DFT results

[DFT (r2SCAN)] orthorhombic ZnThO3 (Pnma): shear modulus = 63 GPa, Young's modulus (Y) = 168 GPa
[DFT (r2SCAN)] rhombohedral Mg4Ti3VN8 (R-3m): shear modulus = 156 GPa, Young's modulus (Y) = 376 GPa
[DFT (PBEsol)] hexagonal ScFe2Ge (P63/mmc): shear modulus = 53 GPa, Young's modulus (Y) = 135 GPa
[r2SCAN+U+rVV10] α-V2O5: shear modulus = 40 GPa, Young's modulus (Y) = 102 GPa
[DFT (r2SCAN)] orthorhombic Mn2Ni (Pnma): shear modulus = 58 GPa, Young's modulus (Y) = 149 GPa
[DFT (r2SCAN)] orthorhombic Be4O2(CON2) (Amm2): shear modulus = 143 GPa, Young's modulus (Y) = 350 GPa
[DFT (r2SCAN)] Zn2Ti3O8 (P21): shear modulus = 15 GPa, Young's modulus (Y) = 40 GPa
[r2SCAN+U] Cr3O5 (P-1): shear modulus = 77 GPa, Young's modulus (Y) = 199 GPa
[r2SCAN+rVV10] NbVS6 (Pm): shear modulus = 27 GPa, Young's modulus (Y) = 67 GPa
[r2SCAN+U+rVV10] triclinic Mn2FeWO6 (P1): shear modulus = 54 GPa, Young's modulus (Y) = 146 GPa
[r2SCAN+U] CuFeO2 (Pna21): shear modulus = 22 GPa, Young's modulus (Y) = 63 GPa
[DFT (r2SCAN)] hexagonal TaNb2C3 (P63/mcm): shear modulus = 214 GPa, Young's modulus (Y) = 525 GPa
[DFT (r2SCAN)] tetragonal BaGe2P2 (P42mc): shear modulus = 35 GPa, Young's modulus (Y) = 86 GPa
[DFT (r2SCAN)] tetragonal Fe4NiPd3 (I4/mmm): shear modulus = 74 GPa, Young's modulus (Y) = 196 GPa
[DFT (r2SCAN)] α-Sr2CrO4 (I4/mmm): shear modulus = 84 GPa, Young's modulus (Y) = 212 GPa
[DFT (r2SCAN)] CaCO3 (R3m): shear modulus = 36 GPa, Young's modulus (Y) = 91 GPa; vs measured: CaCO3 (R-3c): Young's modulus 88.3 GPa (polycrystal, pressed powder compact, 8 um particles, extrapolated to zero porosity, beam bending); CaCO3 (calcite, R-3c): shear modulus 32 GPa (isotropic polycrystal average)
[DFT (PBEsol)] hexagonal Sc3Co3Ge2As (P-62m): shear modulus = 84 GPa, Young's modulus (Y) = 213 GPa
[DFT (r2SCAN)] rhombohedral Cs4CI3 (R-3m): shear modulus = 5 GPa, Young's modulus (Y) = 14 GPa
[DFT (r2SCAN)] triclinic MoH2F8 (P1): shear modulus = 4 GPa, Young's modulus (Y) = 9 GPa
[DFT (r2SCAN)] ZrCo2Zn (Fm-3m): shear modulus = 68 GPa, Young's modulus (Y) = 174 GPa
[DFT (r2SCAN)] tetragonal ordered Mg0.25Zn0.75O (I-42m): shear modulus = 43 GPa, Young's modulus (Y) = 118 GPa
[DFT (r2SCAN)] Fe3CoAl4 (I4/mmm): shear modulus = 88 GPa, Young's modulus (Y) = 217 GPa
[DFT (r2SCAN)] tetragonal FeGa2Ge (P42nm): shear modulus = 69 GPa, Young's modulus (Y) = 173 GPa
[DFT (r2SCAN)] LiNbO3-type ZnGeO3: shear modulus = 115 GPa, Young's modulus (Y) = 295 GPa